Calculated properties

- Sn₃S₅Se [P3m1], -0.75% (0001) biaxial strain: DFT (LDA) average volume per atom 21.8 Å³/atom
- Ni-Cu-Al compound NiCuAl₆ [P-6m2], P = 6 GPa: DFT (LDA) average volume per atom 13.8 Å³/atom
- Co₂LaGeSi [I4mm]: revPBE (remark: doubtful: it includes the strain energy of another functional's geometry) formation energy -0.62 eV atom⁻¹
- Y₂Ni₂BiSb (yttrium nickel bismuth antimonide) [R3m]: DFT-PBEsol average volume per atom 21.1 Å³/atom